According to MACE-MPA-0 (machine-learned potential), FeLiBr2I2 [C2, monoclinic] (remark: doubtful: it relaxed to a cell whose proportions differ from the given one's by over 8%) has a G_Hill of 3.79 GPa, a Young's modulus E in the Hill approximation of 9.54 GPa, a maximum zone-centre phonon frequency ω_max of the modelled cell of 328.3 cm^-1, an isotropic Poisson ratio (VRH) of 0.260, a longitudinal sound speed in the polycrystalline material of 1.834 km s⁻¹ and a transverse acoustic velocity vT in polycrystalline form of 1.044 km s⁻¹. At the r²SCAN+D3(BJ) level, SiF4 [I-43m] shows a G_Hill of 4.82 GPa, a Young's modulus E in the Hill approximation of 12.48 GPa, a single-crystal elastic constant C11 of 12.11 GPa, a single-crystal elastic constant C12 of 9.19 GPa and a single-crystal elastic constant C44 of 10.10 GPa. At the EAM (force field) level, FeAg8 [I4/mmm, tetragonal] (remark: not the ground state) shows a G_Hill of 37.27 GPa, a Young's modulus E in the Hill approximation of 101.0 GPa, a single-crystal elastic constant C11 of 175.4 GPa, a single-crystal elastic constant C12 of 68.84 GPa, a single-crystal elastic constant C13 of 102.1 GPa and a single-crystal elastic constant C33 of 145.4 GPa. According to DFT (PBEsol), TiCaSeO6 [P312, trigonal] (at the lattice parameters of CaGeSeO6) has a G_Hill of 53.01 GPa, a Young's modulus E in the Hill approximation of 140.2 GPa, a single-crystal elastic constant C11 of 272.9 GPa, a single-crystal elastic constant C12 of 148.8 GPa and a single-crystal elastic constant C13 of 73.11 GPa. According to rigid-ion Morse (force field), SrBa2O3 [C2/m, monoclinic] (C2-ordered) has a G_Hill of 32.44 GPa, a Young's modulus E in the Hill approximation of 82.92 GPa, a maximum zone-centre phonon frequency ω_max of the modelled cell of 431.8 cm^-1, an E − E(Immm ordering) of -3.472 meV per atom, an isotropic Poisson ratio (VRH) of 0.278 and a longitudinal sound speed in the polycrystalline material of 4.254 km s⁻¹. According to PET-OMat-S (machine-learned potential), NbHf3CN3 [Amm2, orthorhombic] has a G_Hill of 146.3 GPa, a Young's modulus E in the Hill approximation of 368.0 GPa, an isotropic Poisson ratio (VRH) of 0.258, a longitudinal sound speed in the polycrystalline material of 6.094 km s⁻¹, a transverse acoustic velocity vT in polycrystalline form of 3.480 km s⁻¹ and an elastic Debye temperature θD of 506.8 K. At the DFT (PBEsol) level, ordered In0.5Al0.5WO4 [P-3m1, trigonal] shows a G_Hill of 26.13 GPa, a Young's modulus E in the Hill approximation of 65.57 GPa, a single-crystal elastic constant C11 of 130.7 GPa, a single-crystal elastic constant C12 of 59.64 GPa and a single-crystal elastic constant C13 of 19.16 GPa. According to PET-OMat-S (machine-learned potential), NiW3 [Pm-3n, cubic] has a G_Hill of 113.9 GPa, a Young's modulus E in the Hill approximation of 300.5 GPa, a single-crystal elastic constant C11 of 545.8 GPa, a single-crystal elastic constant C12 of 142.3 GPa, a single-crystal elastic constant C44 of 76.19 GPa and an isotropic Poisson ratio (VRH) of 0.319. At the SevenNet-l3i5 (machine-learned potential) level, AgCaBr4 [I4/mcm, tetragonal] shows a G_Hill of 5.77 GPa, a Young's modulus E in the Hill approximation of 16.14 GPa, a single-crystal elastic constant C11 of 36.30 GPa, a single-crystal elastic constant C12 of 22.98 GPa, a single-crystal elastic constant C13 of 19.64 GPa and a single-crystal elastic constant C33 of 41.26 GPa. According to PET-OMat-S (machine-learned potential), Al2Nb4CN [P-31m, trigonal] has a G_Hill of 92.78 GPa, a Young's modulus E in the Hill approximation of 234.5 GPa, a single-crystal elastic constant C11 of 260.4 GPa, a single-crystal elastic constant C12 of 77.28 GPa, a single-crystal elastic constant C13 of 139.7 GPa and a single-crystal elastic constant C33 of 273.3 GPa. According to EAM (force field), Co3Al3Ti2 [R-3m, rhombohedral] has a G_Hill of 43.10 GPa, a Young's modulus E in the Hill approximation of 115.9 GPa, a single-crystal elastic constant C11 of 194.7 GPa, a single-crystal elastic constant C12 of 96.65 GPa, a single-crystal elastic constant C13 of 85.29 GPa and a single-crystal elastic constant C33 of 197.7 GPa. At the PET-OMat-S (machine-learned potential) level, In2Hf5N3 [R-3m, rhombohedral] shows a G_Hill of 88.32 GPa, a Young's modulus E in the Hill approximation of 222.3 GPa, a single-crystal elastic constant C11 of 279.2 GPa, a single-crystal elastic constant C12 of 90.65 GPa, a single-crystal elastic constant C13 of 103.6 GPa and a single-crystal elastic constant C33 of 230.4 GPa.